Simulation summary

compound, case, functional, remark, N–N bond distance [Å], highest harmonic vibrational frequency of the defect atoms (host fixed) [cm-1], mean Bader charge on those nitrogen atoms [e]
interstitial N2 molecule in amorphous In-Ga-Zn oxide (In:Ga:Zn = 1:1:2), "charge: 0, species: N2 molecule, metal–N bonds: none", r²SCAN, a learned potential made the glass, 1.093, 2398, -0.04